First-principles data

formula & symmetry & method & formation energy referenced to the I41/amd phases of HfSiO$_4$ and HfTiO$_4$ [meV/atom] \\
\hline
Hf$_2$TiSiO$_8$ & I$\bar{4}$m2, No. 119 & PET-OMat-S (machine-learned potential) & 8.755 \\